| Crystal | Space group | Theory | Conduction-band effective mass [m_e] |
|---|---|---|---|
| RbKSn2O3 (rubidium potassium tin oxide) | R-3m | PBE+D3(BJ) | 0.29 |